Computed values

[PBEsol+SOC] SnPbSeTe (space group Pmm2) (remark: doubtful: it includes the strain energy of another functional's geometry): ΔHf = -0.36 eV/atom